With DFT-PBE, we obtain for ZrNiSi$_{2}$ (Pmn2$_{1}$, No. 31) (uniaxial strain ∥ [001]: -1.5%) a density of states N(E) averaged over approximately E$_{F}$ ± 0.2 eV of 0.280 states/eV per atom, an elastic strain energy of 1.981 meV per atom and a uniaxial tensile stress (negative in compression) of -3.097 GPa.
With DFT-PBEsol, we obtain for BaY2CuO5 (Immm) (remark: doubtful) a density of states N(E) averaged over approximately E$_{F}$ ± 0.2 eV of 0.134 states/eV per atom.
With DFT-r2SCAN, we obtain for TaAl$_{2}$ (P6$_{2}$22, No. 180) (P = 12 GPa) a density of states N(E) averaged over approximately E$_{F}$ ± 0.2 eV of 0.588 states/eV per atom.
Calculations on GeSe$_{2}$ (P$\bar{3}$m1, No. 164) with DFT (LDA) yield a density of states N(E) averaged over approximately E$_{F}$ ± 0.2 eV of 0.313 states/eV per atom and a Fermi velocity averaged over the Fermi surface of 3.691 10⁵ m/s.